DFT results

Task: estimate the PBE+D3(BJ) result for B$_7$InN$_7$P (Imm2, #44).
Answer: density of states within about 0.4 eV of the Fermi level 0.076 states/eV per atom

Task: estimate the LDA result for Mn$_3$O$_{12}$PbV$_4$ (Im-3, #204).
Answer: density of states within about 0.4 eV of the Fermi level 0.539 states/eV per atom, spin polarisation near the Fermi level 38.16 % and largest spin moment on one atom 3.634 μB

Task: estimate the PBEsol result for CoNi3Si8 (C2/m) (-2% biaxial strain in the (100) plane).
Answer: density of states within about 0.4 eV of the Fermi level 0.191 states/eV per atom, energy relative to the unstrained cell 11.52 meV/atom and mean in-plane stress, positive in tension -7.315 GPa

Q: What does PBEsol give for Hf$_2$NbO$_8$Zr (I-42m, #121) (remark: doubtful)?
A: The density of states within about 0.4 eV of the Fermi level is 0.331 states/eV per atom.

Task: estimate the LDA result for Al$_3$CoTi$_2$ (Pmm2, #25).
Answer: density of states within about 0.4 eV of the Fermi level 0.822 states/eV per atom and largest spin moment on one atom 0.000 μB

Task: estimate the PBE result for LaMg$_2$ (Cmcm, #63).
Answer: density of states within about 0.4 eV of the Fermi level 0.776 states/eV per atom

Q: What does PBE+D3(BJ) give for Ta<sub>2</sub>WReS<sub>8</sub> (Pmm2) (+2% biaxial strain in the (010) plane, other dimensions held)?
A: The density of states within about 0.4 eV of the Fermi level is 0.216 states/eV per atom, the energy relative to the unstrained cell is 11.54 meV/atom and the mean in-plane stress, positive in tension is 5.169 GPa.

Task: estimate the WC result for In (R-3m, #166).
Answer: density of states within about 0.4 eV of the Fermi level 0.442 states/eV per atom